Calculated properties

crystal & system & functional & remark & result \\
\hline
amorphous In-Ga-O with In:Ga = 1:5 & Ga atom (bonded to 5 O; 3.67 Å from the defect) at an O vacancy (charge +2; the missing O was bonded to 1 In and 2 Ga; nearest metals Ga at 2.5 Å, In at 2.7 Å, In at 3.4 Å, Ga at 3.6 Å and Ga at 3.7 Å) & DFT (r2SCAN) & such values missed their lab check; a learned potential made the glass; includes a lasting rearrangement of the glass & ⁷¹Ga quadrupolar coupling constant C_Q -16.8 MHz; ηQ 0.81 \\
amorphous oxide with a metal composition of In:Ga:Zn = 1:3:6 & Ga atom (bonded to 4 O; 2.55 Å from the defect) at an O vacancy (charge +2; the missing O was bonded to 1 Ga and 2 Zn; nearest metals Zn at 2.3 Å, Zn at 2.4 Å, Ga at 2.5 Å, Zn at 2.9 Å and Ga at 3.0 Å) & DFT (r2SCAN) & such values missed their lab check; a learned potential made the glass & ⁷¹Ga quadrupolar coupling constant C_Q 25.4 MHz; ηQ 0.48 \\
amorphous Ga-Zn-O with Ga:Zn = 1:1 & Ga atom (bonded to 4 O; 3.82 Å from the defect) at interstitial H (charge -1; as a hydroxyl; nearest metals Zn at 2.4 Å, Ga at 2.5 Å, Ga at 2.6 Å, Zn at 2.7 Å and Ga at 3.0 Å) & DFT (r2SCAN) & such values missed their lab check; a learned potential made the glass; metals trap two of the electrons; includes a lasting rearrangement of the glass & ⁷¹Ga quadrupolar coupling constant C_Q 13.7 MHz; ηQ 0.84 \\
amorphous oxide with a metal composition of In:Ga:Zn = 1:4:1 & Ga atom (bonded to 4 O; 3.48 Å from the defect) at an O vacancy (charge 0; the missing O was bonded to 1 In and 2 Ga; nearest metals Ga at 1.8 Å, In at 1.8 Å, Ga at 2.6 Å, Ga at 3.3 Å and Ga at 3.3 Å) & HSE06 on r2SCAN geometries & such values missed their lab check; a learned potential made the glass & ⁷¹Ga quadrupolar coupling constant C_Q 14.4 MHz \\
amorphous InGaZnO4 (cooled at 3 K/ps) & Ga atom (bonded to 4 O; 3.88 Å from the defect) at interstitial H (charge +1; as a hydroxyl; nearest metals Ga at 2.2 Å, Zn at 2.4 Å, Zn at 2.4 Å, Zn at 2.5 Å and In at 2.7 Å) & DFT (r2SCAN) & such values missed their lab check; a learned potential made the glass & ⁷¹Ga quadrupolar coupling constant C_Q 11.7 MHz; ηQ 0.46 \\
amorphous In-Ga-O with In:Ga = 1:1 & Ga atom (with a share of the trapped electrons; neighbours O at 1.93, 1.96 and 2.00 Å; nearest metal In at 2.80 Å; 1.57 Å from the defect) at an O vacancy (charge 0; the missing O was bonded to 3 In and 1 Ga; nearest metals Ga at 1.6 Å, In at 2.1 Å, In at 2.6 Å, In at 2.6 Å and Ga at 3.6 Å) & DFT (r2SCAN) & such values missed their lab check; a learned potential made the glass; the sign means little, as η is near 1 & ⁷¹Ga quadrupolar coupling constant C_Q -15.4 MHz; ηQ 0.97 \\
amorphous oxide with a metal composition of In:Ga:Zn = 1:2:1 & Ga atom (bonded to 4 O; to 5 O without the defect; 2.33 Å from the defect) at an O vacancy (charge 0; the missing O was bonded to 1 In and 3 Ga; nearest metals Ga at 1.4 Å, In at 2.0 Å, Ga at 2.3 Å, Ga at 2.6 Å and Ga at 3.5 Å) & HSE06 on r2SCAN geometries & such values missed their lab check; a learned potential made the glass & ⁷¹Ga quadrupolar coupling constant C_Q -8.0 MHz \\
amorphous Ga-Zn oxide (Ga:Zn = 2:1) & Ga atom (bonded to 4 O; 3.53 Å from the defect) at an O vacancy holding one H (charge -1; as H on metal; the missing O was bonded to 3 Ga; nearest metals Ga at 1.5 Å, Ga at 2.0 Å, Zn at 2.7 Å, Ga at 2.8 Å and Zn at 3.4 Å) & LAK on r2SCAN geometries & such values missed their lab check; a learned potential made the glass; metals trap two of the electrons & ⁷¹Ga quadrupolar coupling constant C_Q 22.2 MHz \\
amorphous oxide with a metal composition of In:Ga:Zn = 1:3:2 & Ga atom (bonded to 4 O; 3.77 Å from the defect) at an O vacancy (charge +2; the missing O was bonded to 2 Ga and 1 Zn; nearest metals Ga at 2.0 Å, Zn at 2.2 Å, Ga at 2.2 Å, Ga at 2.9 Å and Ga at 2.9 Å) & LAK on r2SCAN geometries & such values missed their lab check; a learned potential made the glass & ⁷¹Ga quadrupolar coupling constant C_Q 21.6 MHz \\
amorphous Ga-Zn-O with Ga:Zn = 5:1 & Ga atom (bonded to 5 O; to 4 O without the defect; 3.44 Å from the defect) at interstitial H (charge +1; as a hydroxyl; nearest metals Ga at 2.4 Å, Ga at 2.4 Å, Ga at 2.6 Å, Zn at 2.7 Å and Zn at 3.1 Å) & DFT (r2SCAN) & such values missed their lab check; a learned potential made the glass & ⁷¹Ga quadrupolar coupling constant C_Q -5.6 MHz; ηQ 0.51 \\
amorphous form of Ga2O3 & Ga atom (bonded to 4 O; 3.21 Å from the defect) at an O vacancy with one H 2.1 Å away (charge -1; as H on metal; the missing O was bonded to 3 Ga; the metals nearest to the vacant site are Ga at 1.4 Å, Ga at 1.6 Å, Ga at 2.2 Å, Ga at 3.2 Å and Ga at 3.6 Å) & LAK on r2SCAN geometries & such values missed their lab check; a learned potential made the glass; metals trap two of the electrons & ⁷¹Ga quadrupolar coupling constant C_Q 11.4 MHz \\
amorphous oxide with a metal composition of In:Ga:Zn = 2:3:1 & Ga atom (bonded to 5 O; 3.77 Å from the defect) at an O vacancy holding two H (charge 0; as two H on metals; the missing O was bonded to 1 In, 2 Ga and 1 Zn; nearest metals Ga at 2.0 Å, Ga at 2.2 Å, In at 2.3 Å, Zn at 2.8 Å and Ga at 3.4 Å) & HSE06 on r2SCAN geometries & such values missed their lab check; a learned potential made the glass & ⁷¹Ga quadrupolar coupling constant C_Q 10.9 MHz \\
amorphous In-Ga-O with In:Ga = 1:2 & Ga atom (bonded to 4 O; to 5 O without the defect; 2.42 Å from the defect) at an O vacancy holding one H (charge +1; as H on metal; the missing O was bonded to 1 In and 2 Ga; nearest metals Ga at 1.7 Å, In at 2.2 Å, Ga at 2.4 Å, In at 3.2 Å and Ga at 3.6 Å) & DFT (r2SCAN) & such values missed their lab check; a learned potential made the glass & ⁷¹Ga quadrupolar coupling constant C_Q 18.6 MHz; ηQ 0.28 \\
amorphous oxide with a metal composition of In:Ga:Zn = 3:2:1 & Ga atom (bonded to 4 O at 1.84 to 1.96 Å), defect-free, quenched sample 6 & r2SCAN with semicore states & such values missed their lab check; a learned potential made the glass & ⁷¹Ga quadrupolar coupling constant C_Q -22.8 MHz \\
amorphous In-Ga-O with In:Ga = 2:1 & Ga atom (bonded to 5 O; 4.00 Å from the defect) at an O vacancy (charge +2; the missing O was bonded to 2 In and 1 Ga; nearest metals In at 2.2 Å, In at 2.2 Å, Ga at 2.9 Å, In at 3.1 Å and Ga at 3.2 Å) & LAK on r2SCAN geometries & such values missed their lab check; a learned potential made the glass & ⁷¹Ga quadrupolar coupling constant C_Q -20.7 MHz \\